tetragonal MoBeO4 in I-4, tetragonal by r2SCAN => ρ 2.45 g/cm3, decomposition energy (negative if stable) 13 meV atom⁻¹, E_coh 5.82 eV atom⁻¹